First-principles data

crystal & system & theory & remark & result \\
\hline
amorphous Ga-Zn-O with Ga:Zn = 1:5 & Zn atom (bonded to 3 O; to 4 O without the defect; 2.42 Å from the defect) at an O vacancy holding one H (charge +1; as H on metal; the missing O was bonded to 1 Ga and 2 Zn; nearest metals Ga at 1.8 Å, Zn at 1.9 Å, Zn at 2.4 Å, Zn at 3.3 Å and Zn at 3.6 Å) & r²SCAN & not checked against measurements; a learned potential made the glass; without the cell's charged background, about 0.2 eV higher per unit of positive charge; with the core hole its sign may differ & ΔE_B(Zn 1s, initial state) with respect to the pristine-film Zn average 1.47 eV; Zn 1s binding energy shift in the initial-state approximation, relative to the same atom without the defect 1.62 eV \\
NH2N adsorbed on Pt(111) & - & rev-vdW-DF2 & this method missed its lab check & formation energy referenced to gas-phase NH3 and H2 1.37 eV \\